DFT results

When Ti₂VSi₂C₅ in P3m1, #156 is calculated with DFT (r2SCAN), the D_calc is 3.739 g/cm^3, the nearest-neighbor distance averaged over all atoms is 1.933 Å, the cell parameter a is 3.189 Å, the lattice constant c is 13.25 Å and the avg. NN distance at the V site (4 neighbors) is 1.958 Å.